Pb$_{5}$Se$_{6}$Sn [No. 38], isolated sheet, 2 layers thick | r2SCAN+rVV10 | hole effective mass (harmonic mean over directions) 0.243 m_0
Ge5Si2C [Cmm2] | DFT (r2SCAN) | cell length a 7.493 Å | length of lattice vector b 7.560 Å | c-axis lattice parameter 5.322 Å
YbCu4Cd [F-43m], neutral Cd vacancy, 24-atom cell, from the pure elements | DFT (r2SCAN) | defect formation energy 1.52 eV
At$_{3}$Cd [No. 5], neutral At-site vacancy (site 3 of 4), supercell size: 32 atoms | DFT-LDA | net spin magnetization integrated over the cell 0.998 μB | maximum local spin moment 0.252 μB